V_O with 2 added H near the a-HfO₂/a-SiO₂ interface, at a depth of 1.2 Å in amorphous HfO₂ from interface 1 by HSE (remark: one site in one model; a nearby site is lower; a lower state of another sort isn't counted; a lower structure may be missing; the passivant doesn't stay bonded at the defect; not checked against measurements) -> DFT reaction energy of passivation against H₂ molecules, EF at mid-gap in amorphous HfO₂ (negative values exothermic) -0.47 eV
C on O's site with added H near the interface of amorphous SiO₂ on amorphous InGaZnO₄ (model 2), at a depth of 3.7 Å in amorphous InGaZnO₄ from interface 1 by HISS (remark: one site in one model; includes a wider rearrangement of the stack; an unsure charge correction; the passivant doesn't stay bonded at the defect; its depth differs with its charge; not checked against measurements) -> DFT reaction energy of passivation against H₂ molecules, EF at mid-gap in amorphous InGaZnO₄ (negative values exothermic) -1.17 eV
Si vacancy with added 2 H near the interface of pseudomorphic Si0.75Ge0.25 on Si(001), located in Si, interface 1 at a distance of 3.4 Å by r²SCAN (remark: one site in one model; not checked against measurements) -> passivation energy ΔE_pass w.r.t. molecular H₂ at EF − E_VBM = Eg/2 in Si₀.₇₅Ge₀.₂₅ (< 0 if exothermic) -1.49 eV